Calculated properties

PBEsol run on ordered In1.5Ga0.5S3 (space group R3), Sn(In) (site 3 of 3), 1 of 9 replaced finished: substitution energy E_sub = 0.75 eV
MACE-MPA-0+D3(BJ) (machine-learned potential) run on AlGaN3Sc (space group P3m1), Cd(Ga) (site 2 of 2), 1 of 6 replaced finished: substitution energy E_sub = 2.63 eV
PBE+D3(BJ) run on ordered W0.5Mo0.5SSe (space group P3m1), Cr(W), 1 of 4 replaced (remark: doubtful) finished: substitution energy E_sub = 0.46 eV
SevenNet-l3i5 (machine-learned potential) run on ordered ZnS0.5Te0.5 (space group R3m), Cl(S), 1 of 7 replaced finished: substitution energy E_sub = -0.06 eV
PET-OMat-S+D3(BJ) (machine-learned potential) run on C7Ge (space group P-43m), Si(Ge), 1 of 8 replaced finished: substitution energy E_sub = -2.15 eV
LDA run on ordered BiGa0.5Al0.5O3 (space group R3), Sn(Bi) (site 1 of 2), 1 of 8 replaced finished: substitution energy E_sub = 0.63 eV
r2SCAN run on SD-Li2NO2P, Si(P), 1 of 6 replaced finished: substitution energy E_sub = 1.22 eV
PET-OMat-S (machine-learned potential) run on BeO2Zn (space group I-42d), Ag(Zn), 1 of 10 replaced finished: substitution energy E_sub = 3.46 eV
PET-OMat-S (machine-learned potential) run on AsCdCs4P (space group R3m), Bi(Cd), 1 of 4 replaced finished: substitution energy E_sub = 0.66 eV
PBE run on LiS3SbSr (space group P21/c), Cd(Li), 1 of 4 replaced (remark: doubtful) finished: substitution energy E_sub = 2.07 eV
PBE+D3(BJ) run on ordered Hf0.2Ti0.8Se2 (space group P-3m1), Ta(Ti) (site 2 of 2), 1 of 12 replaced finished: substitution energy E_sub = 0.93 eV
r2SCAN run on HfFe2 (space group Fd-3m), Ta substituting for Hf, 1 in 8 finished: substitution energy E_sub = 0.59 eV
PBEsol run on ZnSiSb2 (space group R3m), Ge substituting for Si, 1 in 13 finished: substitution energy E_sub = -0.24 eV
PET-MAD-S 1.6+D3(BJ) (machine-learned potential) run on S5SeW3 (space group Cm), Mo(W) (next to 5 S and 1 Se), 1 of 9 replaced finished: substitution energy E_sub = -0.19 eV
PBE run on marcasite-type RuSb2, Pb(Sb), 1 of 16 replaced (remark: doubtful: it includes the strain energy of another functional's geometry) finished: substitution energy E_sub = 1.09 eV
r2SCAN+rVV10 run on WZrS2Te2 (space group P-6m2), Sb substituting for Te, 1 in 8 (remark: doubtful: it includes the strain energy of another functional's geometry) finished: substitution energy E_sub = 1.31 eV